DFT (r2SCAN) predicts that the (011) surface of BaPtAuAl5 (space group Imm2) (ending in half a plane of Ba over Al) has an electron work function of 2.60 eV.
DFT (r2SCAN) gives the (011) face of Tm-123 (Tm-123) (outermost layer a half-occupied layer of O, subsurface O and Cu) an electron work function of 4.36 eV.
DFT (r2SCAN) predicts that cubic indium(III) nitride (111) (outermost layer In, subsurface N) has an electron work function of 3.62 eV.
DFT (r2SCAN) predicts that tetragonal YbFe2Ge2 (001) (space group I4/mmm) (outermost layer a half-occupied layer of Yb, subsurface Ge) has an electron work function of 2.52 eV.
DFT (r2SCAN) gives orthorhombic Ta2As (100) (space group Pnnm) (outermost layer 2 As, subsurface TaAs) an electron work function of 4.52 eV.
DFT (r2SCAN) gives hexagonal CeCo3B2 (10-11) (space group P6/mmm) (outermost layer a half-occupied layer of Co, subsurface B) an electron work function of 3.60 eV.
DFT (r2SCAN) predicts that the (011) surface of LaZn2GaAl (space group Imm2) (ending in half a plane of La over Al) has an electron work function of 3.11 eV.
DFT (r2SCAN) gives hexagonal NbFe6Ge6 (0001) (space group P6/mmm) (outermost layer 2 Ge, subsurface Ge) an electron work function of 4.99 eV.
DFT (r2SCAN) predicts that the (100) surface of In3S4 (space group Fd-3m) (ending in half a plane of In over 2 S) has an electron work function of 4.33 eV.
DFT (r2SCAN) predicts that the (0001) surface of GdCuGe (space group P63/mmc) (ending in CuGe over Gd) has an electron work function of 4.95 eV.
DFT (r2SCAN) predicts that the (100) surface of MgZrZnGa (space group Pmmm) (ending in ZnGa over MgZr) has an electron work function of 3.76 eV.
r²SCAN+rVV10 gives the (10-11) surface of La8Ge3Se5 (space group R-3m) (ending in half a plane of La over GeSe3, 4 La and Ge2Se2) an electron work function of 2.20 eV.